Computed values

formula; space group; case; functional; result
Nb6Si2O11; P-3m1; ion: Cu, by: interstitial, directions: 1; r2SCAN (on a learned potential's structures, which DFT didn't relax again where its forces were small, with any size correction from that potential's own relaxations); migration barrier for interstitial Cu along the easiest path 3.64 eV
AgHg3InTeS4; P1, triclinic; -; r2SCAN+rVV10; "density 6.75 g/cm³; energy above competing phases 48 meV/atom; cohesive energy 2.59 eV/atom"